ZrCuSiAs (P4/nmm) (spin-orbit: if heavy) was studied in phonons alone in r2SCAN, at 300 K, where its phonon-limited electrical resistivity at 300 K (r2SCAN, including any spin-orbit correction) equals 17.77 μΩ-cm and its electron mean free path λ at 300 K (r2SCAN, with any SOC correction) equals 18.5 nm.
Within DFT-r2SCAN, Ti₅Al₂C₃ MAX phase is found to have a modulus of rigidity of 132 GPa and a modulus of elasticity in tension of 310 GPa.
Within r2SCAN+U, ZnNi₃O₇ (R3̄) is found to have a mean atomic volume of 10 Å3/atom.
Mg₃MoN₄ (P4̄3m) (temperature: 300) was studied in DFT-HSE06, where its component of the lattice thermal conductivity tensor along c at 300 K (DFT-HSE06, BTE) equals 46.44 W/(m K).
Within r2SCAN+rVV10, Sm6Ni15Sb10 (P63/m) (remark: 4f moments left out) is found to have a net spin moment of 0.0 μ_B/atom.
LiBeF₃ (C2/c) was studied in DFT-r2SCAN, where its εs equals 5.
Within DFT-r2SCAN, the (213̄0) facet of KAg₃Au₂ (P6/mmm) is found to have a work function φ of 3.4 eV.
Within DFT-r2SCAN, Na₃VMn₆Ga₂As₈ (P3̄m1) is found to have a net spin moment of 0.0 μ_B/atom.
PbLaBi3Nb2O11Te (P21) (gap: HSE06, wavelength: 248, period: 100, width: 30, height: 180) was studied in Meep, on r2SCAN with the gap of HSE06, where its wire-grid polarizer extinction ratio at 248 nm equals 57.8 dB and its WGP transmittance at 248 nm equals 34 %.
In the lab, Y2Si2O7 (γ, P21/c) shows a bulk modulus of 112 GPa (ceramic). Within DFT-r2SCAN, Y₂Si₂O₇ (Fd3̄m) is found to have a bulk modulus B0 of 244 GPa.
Within DFT-HSE06, Th₃As₄ (Pnma) is found to have a density ρ of 8.80 g cm⁻³ and a decomposition energy (negative if stable) of 175 meV per atom.
As₂Te₂Se (P2₁) was studied in rev-vdW-DF2, where its formation energy from the elements equals 0.0 eV atom⁻¹.
Within at 0 K, r2SCAN, K₂LiSi₄As₅Te₂ (Cmc2₁) is found to have a maximum clamped Pockels coefficient r^S of 5.35 pm/V, a clamped n³r along the optimal direction of 125.7 pm/V and a maximum ratio of clamped n³r to the dielectric constant in the field direction of 12.77 pm/V.
Pd₆Ga₂O₉ (Cm) was studied in a learned potential, on a structure that the potential relaxed and DFT didn't, where its MLIP-relaxed volume (no DFT relaxation) equals 11.64 Å3/atom, its energy of formation ΔEf from a machine-learned interatomic potential at the geometry optimized with that potential rather than DFT equals -1.024 eV atom⁻¹ and its energy relative to competing phases from a machine-learning potential, on a geometry optimized with the potential but not with DFT equals 62 meV per atom.
Hf₄Si₃AsTe₄ (Pmm2) was studied in DFT-r2SCAN, where its density ρ equals 8.18 g cm⁻³, its decomposition energy (negative if stable) equals 15 meV per atom, its E_coh per atom equals 5.11 eV atom⁻¹ and its D(EF) equals 0.18 per eV per atom.
Within strained cells' stresses (r2SCAN+rVV10), Ag₂MgGeTe₄ (I4̄2m) (temperature: 300, bands: hse06, carriers: holes, doping: 19) is found to have a longitudinal modulus used as AMSET input of 62 GPa.
BaPdF₆ (R3̄m) (wavelength: 193) was studied in HSE06 with independent particles, where its absorption coefficient α at λ = 193 nm from the HSE06 band structure equals 75.82 per μm, its independent-particle optical dielectric constant from the HSE06 band structure equals 2.91 and its Abbe value based on the HSE06 electronic structure equals 29.4.
BeAlTiO₃(BO₃) (R3) was studied in r2SCAN+U, where its net spin moment equals 0.0 μ_B/atom.
FeB-type ZrGe was studied in G0W0 from r2SCAN, where its inelastic lifetime τ of 2 eV electrons in the G0W0 approximation equals 10.8 fs, its inelastic mean free path of electrons at 2 eV from one-shot GW equals 4.9 nm, its inelastic mean free path of electrons at 5 eV from one-shot GW equals 0.7 nm, its inelastic lifetime τ of 2 eV holes in the G0W0 approximation equals 11.0 fs and its hot-hole inelastic mean free path λh at 2 eV from one-shot GW equals 3.4 nm.
BeSi6C6 (P-3m1) was studied in DFT-HSE06, where its calculated direct band gap equals 2.62 eV, its density ρ equals 2.96 g cm⁻³ and its decomposition energy (negative if stable) equals 124 meV per atom.
Within DFT-r2SCAN, NaFeS₂ (I4̄2d) is found to have a bulk modulus B0 of 38 GPa.
BaGe₂ (P3̄m1) was studied in DFT-r2SCAN, where its modulus of rigidity equals 31 GPa and its modulus of elasticity in tension equals 77 GPa.
The (011) surface of Na4Al2TaNbO10 (Pm) was studied in DFT-r2SCAN, where its surface energy γ equals 1.2 J/m^2.
Within HSE06 with independent particles, at long wavelengths, MnTiO₄ (Cmmm) (wavelength: 193) is found to have a static refractive index (HSE06, independent-particle approximation) of 2.51 and a HSE06 independent-particle birefringence in the long-wavelength limit of 0.194.
Within DFT-HSE06, Mg5Te4S (I-4m2) is found to have a calculated direct band gap of 3.06 eV.
Within DFT-r2SCAN, ordered Ga₀.₅Al₀.₅N (Pna2₁) is found to have a bulk modulus B0 of 204 GPa.
ReRu₂IrSi₆ (Pbcn) was studied in DFT-HSE06, where its calculated direct band gap equals 0.80 eV.
ScHf₃Zr₂CuTe₂ (P3₁21) was studied in r2SCAN+rVV10, harmonic, where its DFT (r2SCAN) frequency of the lowest-lying period-doubling lattice mode (imaginary taken as negative) equals 40 cm⁻¹, its max. phonon frequency at q = 0 (r2SCAN, without NAC) equals 249 cm⁻¹, its lowest Γ-point optical phonon frequency (r2SCAN, negative if imaginary) equals 67 cm⁻¹, its r2SCAN phonon frequency averaged over all modes equals 147 cm⁻¹, its zero-point energy EZP from r2SCAN phonons equals 27.3 meV per atom and its r2SCAN ratio of the top to the bottom of the first phonon gap (1 if gapless) equals 1.
Within DFT-r2SCAN, TbTeF (P2₁3) is found to have a clamped-ion permittivity ε∞ computed with the r2SCAN functional of 6.62.
Within r2SCAN+rVV10, AgHgAsF₆ (P3) (no spin) is found to have a formation energy from the elements of -1.8 eV atom⁻¹.
BeFeSiO₄ (R3̄) was studied in r2SCAN+U, where its net spin moment equals 0.0 μ_B/atom.
NaW₃Te₃ (C2/m) was studied in r2SCAN+rVV10, where its majority-minus-minority spin polarisation of the current equals 0.00 %, its rms electron velocity at the Fermi level equals 4.21 10⁵ m/s, its lowest intraband plasma frequency over all polarization directions equals 0.29 eV, its ρλ product equals 99.1 10⁻¹⁶ Ω m², its best-axis resistivity scaling figure of merit ρ0 × λ equals 37.9 10⁻¹⁶ Ω m² and its unscreened plasma frequency along a equals 0.29 eV.